First-principles data

Mn5Co2Al [P4/nmm], (100)-oriented surface by r2SCAN → E_vac − EF 4.47 eV
LiCr4Se5 [I4/m], (112)-oriented surface by r2SCAN+rVV10 → E_vac − EF 4.61 eV